DFT results

MgZrN2(110) slab in No. 141, 7.9 Å film | HISS | ionization potential: 4.47 eV
RbAgO2(100) slab in No. 63, 7.0 Å film | r²SCAN | ionization potential: 4.12 eV
LuHOSe(010) slab in No. 11, 5.8 Å film | HSE06 | ionization potential: 5.38 eV
BeZn3Se4(11-20) slab in No. 160, 9.7 Å film | r²SCAN+rVV10 | ionization potential: 6.01 eV
Sn2PtS4Se2, sheet | HSE06 (remark: doubtful) | ionization potential: 6.57 eV
SrCa2Te3(010) slab in No. 71, 9.6 Å film | SCAN+rVV10 | ionization potential: 4.81 eV
Mo5S7SeTe2, freestanding sheet | HSE06 (remark: doubtful) | ionization potential: 5.90 eV
LiBaP(11-20) slab in No. 194, 6.7 Å film | HSEsol | ionization potential: 3.37 eV
Pb2CdSe2Te(010) slab in No. 71, 12.1 Å film | r²SCAN+rVV10+SOC | ionization potential: 4.46 eV
PtTeSe4, freestanding sheet | LDA | ionization potential: 5.34 eV
InB3N4 in P3m1, (11-20) surface, 6.9 Å film | mBEEF | ionization potential: 5.17 eV
MgCdSe2 in Cm, (010) surface, 6.4 Å film | PBEsol | ionization potential: 5.87 eV
Rb2NiCl5(100) slab in No. 107, 7.0 Å film | LDA | ionization potential: 6.29 eV
Sn3P4(11-20) slab in No. 166, 8.2 Å film | r²SCAN | ionization potential: 4.80 eV
BeAg2SnTe4(100) slab in No. 121, 6.1 Å film | PBEsol | ionization potential: 4.98 eV
Pt2SSe3 in No. 6, freestanding sheet, 1 layer | HSE06+D3 (remark: doubtful) | ionization potential: 6.39 eV
SrSiAs2 in I-42d, (110) surface, 7.5 Å film | r²SCAN | ionization potential: 4.27 eV
Ga6Se5S in Cm, sheet, 2 layers | rVV10 (remark: doubtful) | ionization potential: 5.71 eV
TaS2H in No. 160, freestanding sheet, 1 layer | LDA | ionization potential: 6.83 eV
FrK2H3(11-20) slab in No. 164, 8.3 Å film | HSE06 | ionization potential: 3.85 eV
LiH2N in No. 15, freestanding sheet, 1 layer | LDA | ionization potential: 4.53 eV
RbCdIrCl6(11-20) slab in No. 149, 9.8 Å film | PBEsol | ionization potential: 6.15 eV
B5As3Sb2(100) slab in No. 5, 11.7 Å film | LDA | ionization potential: 5.41 eV
KNaC2(010) slab in No. 62, 10.9 Å film | r²SCAN | ionization potential: 4.83 eV
SrAuBiSe3(110) slab in No. 11, 10.8 Å film | HISS | ionization potential: 5.14 eV
BaTiF6(11-20) slab in No. 166, 14.8 Å film | r²SCAN | ionization potential: 9.52 eV
Cd2Zn3S2Se3 in R3m, (11-20) surface, 8.0 Å film | BEEF-vdW | ionization potential: 6.07 eV
ScOCl, Br replacing Cl in a sheet, 1 in 8 | rSCAN | ionization potential: 8.28 eV
Sr2Ca2Bi2S(100) slab in No. 139, 12.9 Å film | HSE12 | ionization potential: 3.35 eV
chalcopyrite CdSiP2(110) slab, 14.0 Å film | PBEsol | ionization potential: 5.53 eV
InAl3As3Sb in R3m, (11-20) surface, 4.2 Å film | r²SCAN | ionization potential: 5.64 eV
YGaSe2(11-20) slab in No. 166, 4.0 Å film | r²SCAN | ionization potential: 5.23 eV